{"formula": "C4H10Br2CuN10", "sg": "P-1", "case": "external pressure of 4 GPa", "xc": "HSEsol", "remark": "doubtful", "mean electron mass [m_e]": 5.32}
{"formula": "rhombohedral perovskite lanthanum aluminium oxide", "xc": "DFT (LDA)", "mean electron mass [m_e]": 0.78}
{"formula": "BaSnTi2O6", "sg": "Cm", "xc": "DFT-PBEsol", "remark": "doubtful: it relaxed to a cell whose proportions differ from the given one's by over 8%", "mean electron mass [m_e]": 0.84}
{"formula": "SnGe4S3Te2", "sg": "R3m", "case": "biaxially strained by +2.4% in the (0001) plane, cell otherwise fixed", "xc": "TPSS", "mean electron mass [m_e]": 0.29}
{"formula": "PbMg2Se2Te", "sg": "Immm", "case": "+1.5% [001] uniaxial strain", "xc": "GLLB-SC", "mean electron mass [m_e]": 0.36}
{"formula": "BaLaNiSbO6", "sg": "Cm", "case": "external pressure of 4 GPa", "xc": "DFT-r2SCAN", "remark": "doubtful", "mean electron mass [m_e]": 1.05}
{"formula": "H4MnAs3NS6", "sg": "R3", "case": "biaxially strained by +2.25% in the (0001) plane", "xc": "DFT-PBEsol", "remark": "doubtful", "mean electron mass [m_e]": 0.98}
{"formula": "C10H4F3NO2S", "sg": "P2_1/c", "xc": "optB88-vdW", "mean electron mass [m_e]": 8.60}